Ga2InScO6 [R3], (0001) in-plane biaxial strain of +3%, no out-of-plane cell relaxation by mBJ → computed band gap 3.9 eV
lithium zirconium nitride [P-3m1] by DFT-PBEsol → computed band gap 1.7 eV